Simulation summary

Crystal & Symmetry & Theory & Remark & Alloy formation enthalpy from the R3m parent compounds AuAg3In and AuPd3In [meV per atom] \\
\hline
In2Pd3Ag3Au2 & Pm & DFT (PBEsol) & doubtful: the cell and its end members may not have kept one structure & -24.82 \\